Computed values

Pd9Al2Sn in P4/mmm by DFT-r2SCAN -> Pd 4d projected DOS at the Fermi level (states/eV per Pd atom) 0.72, Al 3p projected DOS at the Fermi level (states/eV per Al atom) 0.16, Sn 5s projected DOS at the Fermi level (states/eV per Sn atom) 0.14, Sn 5p projected DOS at the Fermi level (states/eV per Sn atom) 0.25
CaGa$_3$Mg$_9$ in C2/m by DFT-r2SCAN -> Ca 3d projected DOS at the Fermi level (states/eV per Ca atom) 0.64, Ga 4s projected DOS at the Fermi level (states/eV per Ga atom) 0.082, Ga 4p projected DOS at the Fermi level (states/eV per Ga atom) 0.40
HfNbZr$_{14}$ in Amm2 by DFT-r2SCAN -> Hf 5d projected DOS at the Fermi level (states/eV per Hf atom) 0.77, Zr 4d projected DOS at the Fermi level (states/eV per Zr atom) 0.89, Nb 4d projected DOS at the Fermi level (states/eV per Nb atom) 1.31
As$_7$Fe$_{12}$Y$_2$ in P-6 by DFT-r2SCAN -> Y 4d projected DOS at the Fermi level (states/eV per Y atom) 0.33, Fe 3d projected DOS at the Fermi level (states/eV per Fe atom) 0.69, As 4s projected DOS at the Fermi level (states/eV per As atom) 0.018, As 4p projected DOS at the Fermi level (states/eV per As atom) 0.19
CoFe$_3$V in P2$_1$/m by DFT-r2SCAN -> V 3d projected DOS at the Fermi level (states/eV per V atom) 0.66, Fe 3d projected DOS at the Fermi level (states/eV per Fe atom) 0.34, Co 3d projected DOS at the Fermi level (states/eV per Co atom) 0.24
IrRh$_4$Sc$_5$ in P4/mmm by DFT-r2SCAN -> Sc 3d projected DOS at the Fermi level (states/eV per Sc atom) 0.18, Rh 4d projected DOS at the Fermi level (states/eV per Rh atom) 0.22, Ir 5d projected DOS at the Fermi level (states/eV per Ir atom) 0.24
Al$_8$La$_3$Mg in R3m by DFT-r2SCAN -> La 5d projected DOS at the Fermi level (states/eV per La atom) 1.06, La 4f projected DOS at the Fermi level (states/eV per La atom) 0.12, Al 3p projected DOS at the Fermi level (states/eV per Al atom) 0.42
AgMn$_2$Pd$_6$ in C2/m by DFT-r2SCAN -> Mn 3d projected DOS at the Fermi level (states/eV per Mn atom) 0.10, Pd 4d projected DOS at the Fermi level (states/eV per Pd atom) 0.40, Ag 4d projected DOS at the Fermi level (states/eV per Ag atom) 0.048
URhAl in P-62m by DFT-r2SCAN -> U 6d projected DOS at the Fermi level (states/eV per U atom) 0.42, U 5f projected DOS at the Fermi level (states/eV per U atom) 1.32, Rh 4d projected DOS at the Fermi level (states/eV per Rh atom) 0.20, Al 3p projected DOS at the Fermi level (states/eV per Al atom) 0.25
Fr$_3$H$_6$Mn in Fm-3m by DFT-r2SCAN -> Mn 3d projected DOS at the Fermi level (states/eV per Mn atom) 0.60, H 1s projected DOS at the Fermi level (states/eV per H atom) 0.17
Cu$_{14}$MnNi in Amm2 by DFT-r2SCAN -> Mn 3d projected DOS at the Fermi level (states/eV per Mn atom) 0.25, Ni 3d projected DOS at the Fermi level (states/eV per Ni atom) 0.47, Cu 3d projected DOS at the Fermi level (states/eV per Cu atom) 0.090
AcAg$_2$Ge$_2$ in I4/mmm by DFT-r2SCAN -> Ac 6d projected DOS at the Fermi level (states/eV per Ac atom) 0.38, Ac 5f projected DOS at the Fermi level (states/eV per Ac atom) 0.080, Ag 4d projected DOS at the Fermi level (states/eV per Ag atom) 0.054, Ge 4s projected DOS at the Fermi level (states/eV per Ge atom) 0.022, Ge 4p projected DOS at the Fermi level (states/eV per Ge atom) 0.28
N$_3$PuW in R3c by DFT-r2SCAN -> Pu 6d projected DOS at the Fermi level (states/eV per Pu atom) 0.006, Pu 5f projected DOS at the Fermi level (states/eV per Pu atom) 0.18, W 5d projected DOS at the Fermi level (states/eV per W atom) 0.014, N 2p projected DOS at the Fermi level (states/eV per N atom) 0.007
Mg$_3$Rh$_8$Y in R3m by DFT-r2SCAN -> Y 4d projected DOS at the Fermi level (states/eV per Y atom) 0.17, Rh 4d projected DOS at the Fermi level (states/eV per Rh atom) 1.04
Rh$_3$SbSr$_2$ in P6$_3$/mmc by DFT-r2SCAN -> Sr 4d projected DOS at the Fermi level (states/eV per Sr atom) 0.27, Rh 4d projected DOS at the Fermi level (states/eV per Rh atom) 0.65, Sb 5s projected DOS at the Fermi level (states/eV per Sb atom) 0.035, Sb 5p projected DOS at the Fermi level (states/eV per Sb atom) 0.57
Y2Al2GeSi in Amm2 by DFT-r2SCAN -> Y 4d projected DOS at the Fermi level (states/eV per Y atom) 0.38, Al 3p projected DOS at the Fermi level (states/eV per Al atom) 0.093, Ge 4s projected DOS at the Fermi level (states/eV per Ge atom) 0.020, Ge 4p projected DOS at the Fermi level (states/eV per Ge atom) 0.23, Si 3p projected DOS at the Fermi level (states/eV per Si atom) 0.22